Calculations on MgZnO2 (P4/mmm) ((3+3) SL) with DFT-LDA yield a calculated band gap of 1.85 eV. As measured, Mg0.5Zn0.5O (alloy) has a band gap of 4.5 eV (film, metastable solid solution).
Calculations on AgRuGa (Pmmm) with HSE yield a calculated band gap of 0.00 eV.
With r2SCAN+SOC, we obtain for NbRu3Si4 (R3) a density of states within about 0.2 eV of the Fermi level of 0.508 states/eV per atom.
With HISS+SOC, we obtain for AuCu4In3 (Pmm2) a density of states within about 0.4 eV of the Fermi level of 0.300 states/eV per atom.
With r²SCAN, we obtain for TiWCrC3 (P3m1) (fixed TiWTaC3 cell) (remark: without LO-TO splitting) a highest zone-center phonon of 643 cm⁻¹.
Calculations on Ag2CdGeSe3Te (Cm) (biaxially strained by +0.8% in the (010) plane) with HSEsol yield a volume of 27.1 Å³ per atom.
Calculations on half-Heusler HfIrSb (F-43m) with GGA-PBEsol (remark: doubtful) yield a mean electronic relative permittivity of 15.83 and a long-wavelength refractive index (mean over directions) of 3.979.
Calculations on potassium auride (P-6m2) with PET-OMat-S+D3(BJ) (machine-learned potential) yield a volume of 35.7 Å³ per atom.
With PET-OMat-S (machine-learned potential), we obtain for Cs2KNaOI2 (Immm) (biaxially strained by +1.2% in the (001) plane) a volume of 40.3 Å³ per atom.
With r²SCAN, we obtain for SrCaHf2N4 (P4mm) (+1.6% biaxial strain in the (001) plane) an energy relative to the unstrained cell of 5.525 meV/atom and a mean in-plane stress, positive in tension of 3.380 GPa.
With rVV10, we obtain for iron disilicide (P4/mmm) (ε_[001] = +2%, uniaxial) a density of states within about 0.2 eV of the Fermi level of 0.440 states/eV per atom, a mean Fermi velocity of 2.447 10⁵ m/s, an energy relative to the unstrained cell of 5.877 meV/atom and a uniaxial stress, positive in tension of 7.350 GPa.
With optB88-vdW, we obtain for Pt3RhCu2Al6 (I4mm) (+2% biaxial strain in the (001) plane) (remark: doubtful) an energy relative to the unstrained cell of 5.397 meV/atom.
With HSE, we obtain for Ti3Ga (I4/mmm) a calculated band gap of 0.00 eV.
Calculations on Ga3AlAs4 (Amm2) with HSE yield a calculated band gap of 1.62 eV. Experiment gives Ga0.75Al0.25As (alloy, F-43m) a band gap of 1.81 eV (film, 300 K, direct, reflectivity).
With HSE, we obtain for SrCaTi2F10 (C2) a density of 3.095 g/cm³, a mean distance to the nearest neighbour of 2.007 Å, a lattice constant a of 9.275 Å, a lattice constant b of 6.725 Å, a lattice constant c of 7.840 Å and a β of the conventional cell of 114.9 °.
Calculations on tin monocarbide (P3m1) (biaxially strained by +1.6% in the (0001) plane) with GGA-PBEsol (remark: doubtful) yield a static dielectric constant of 14.5.